Calculated properties

Ni8Sb (I4/mmm), (001) surface, 5.4 Å film | r2SCAN+rVV10 (remark: doubtful: it includes the strain energy of another functional's geometry) | E_surf 2.3 J/m^2
trigonal Al3Ga2RuSc3 (P31m, no. 157), Zn on the Ga site (ZnGa), 1/6 substitution | DFT-PBEsol | density of electronic states g(E) within roughly 0.4 eV on either side of the Fermi level 0.614 states/eV per atom
tetragonal NpLi4O5 (I4/m, no. 87), neutral O vacancy (VO) (next to 5 Li and 1 Np), calculated in a cell of 30 atoms | PBEsol+SOC (remark: doubtful: the moment doesn't fit the electron count, so bands are partly filled on this k-mesh) | net spin magnetic moment per cell 4.049 Bohr magnetons | largest local magnetic moment (spin contribution) 1.963 Bohr magnetons | largest magnitude of the atomic orbital moment μ_L 1.954 Bohr magnetons
orthorhombic Ga5In2P2As5 (Imm2, no. 44), neutral As vacancy (VAs) (site 5 of 5), pure-element reservoirs, 28-atom supercell | MACE-MPA-0 (machine-learned potential) | formation energy E_f 2.5 eV
MnIr5 (Cmmm), (010) surface, 22.7 Å film | DFT-PBEsol | vacuum work function 5.4 eV
trigonal SnK2F6 (P-3m1, no. 164) | DFT-PBEsol | theoretical energy band gap 5.3 eV
cubic perovskite MnTlCl3 | PBEsol+DMFT | largest screened d-shell local moment in the paramagnetic phase 4.844 Bohr magnetons | highest instantaneous on-site magnetic moment of the d electrons 4.859 Bohr magnetons
ScLuS2Br2, ultrathin sheet | DFT (r2SCAN) (remark: doubtful) | E_vac − E_CBM 4.4 eV
rhombohedral TaKO3 (R-3, no. 148), (10-11) surface plane, film thickness 13.6 Å | PET-OMAD-S+D3(BJ) (machine-learned potential) | E_surf 0.9 J/m^2
orthorhombic Ga2Pd2PtRh (Pmc2_1, no. 26), (110) surface plane, film thickness 3.6 Å | DFT-PBEsol | E_surf 1.9 J/m^2
Hf2Pt9Sb (P4/mmm), Zr substituting for Hf, 1 in 4 | hybrid DFT (HSE06) | density of electronic states g(E) within roughly 0.4 eV on either side of the Fermi level 0.260 states/eV per atom
orthorhombic GaNi2Ge2 (Pmmn, no. 59), (100) surface plane, film thickness 6.0 Å | SevenNet-l3i5 (machine-learned potential) | E_surf 0.7 J/m^2
tetragonal Al5Mn2V (I4/mmm, no. 139) | DFT-PBEsol | minimum optical phonon frequency ω_min at the Γ point (imaginary modes negative) 175.1 cm^-1
tetragonal ZnIr3 (I4/mmm, no. 139) | PET-OMAD-S (machine-learned potential) | Hill shear modulus 155.7 GPa | modulus of elasticity (Hill average) 401.1 GPa | elastic stiffness coefficient c11 451.6 GPa | elastic stiffness coefficient c12 250.7 GPa | elastic stiffness coefficient c13 241.6 GPa | elastic stiffness coefficient c33 469.3 GPa
rhombohedral NiCaO3 (R-3c, no. 167), (11-20) surface plane, film thickness 10.6 Å | hybrid DFT (HSE06) | E_vac − E_CBM 6.6 eV
hexagonal Sn2Pt4YCa (P-6m2, no. 187), neutral Pt vacancy (VPt) (next to 1 Ca, 4 Pt, 3 Sn and 3 Y), calculated in a cell of 32 atoms | DFT (r2SCAN) | density of electronic states g(E) within roughly 0.4 eV on either side of the Fermi level 0.473 states/eV per atom
orthorhombic TiHfV4O10 (Amm2, no. 38) | hybrid DFT (HSE06) | theoretical largest energy gap near the Fermi level 2.148 eV | theoretical energy gap between occupied and unoccupied states 2.148 eV | largest local magnetic moment (spin contribution) 1.646 Bohr magnetons
orthorhombic Ca5SbP2 (Fmmm, no. 69), Bi on the P site (BiP), 1/8 substitution | optB86b-vdW | density of electronic states g(E) within roughly 0.4 eV on either side of the Fermi level 0.289 states/eV per atom
tetragonal Pd5MnAs (P4/mmm, no. 123) | PBEsol+DMFT | largest screened d-shell local moment in the paramagnetic phase 4.227 Bohr magnetons | highest instantaneous on-site magnetic moment of the d electrons 4.291 Bohr magnetons
W4S6TeSe (Pm) | DD-r2SCANH | theoretical energy band gap 1.1 eV
cubic HfSeTe (F-43m, no. 216), (100) surface plane, film thickness 9.7 Å | hybrid DFT (HSE06) (remark: doubtful: it includes the strain energy of another functional's geometry) | E_surf 0.7 J/m^2
hexagonal YFrPo2 (P6_3/mmc, no. 194), I on the Po site (IPo), 25% I-doped | DFT (r2SCAN) (remark: doubtful) | net spin magnetic moment per cell 0.444 Bohr magnetons | largest local magnetic moment (spin contribution) 0.245 Bohr magnetons
AgPd5, (010) surface slab, ~12 Å thick | hybrid DFT (HSE06) | vacuum work function 5.1 eV
trigonal Fe2CaBa3O9 (P-3m1, no. 164), neutral antisite Ca on the Ba sublattice (CaBa) (site 1 of 2), calculated in a cell of 30 atoms | PBEsol+U | net spin magnetic moment per cell 0.001 Bohr magnetons | largest local magnetic moment (spin contribution) 3.099 Bohr magnetons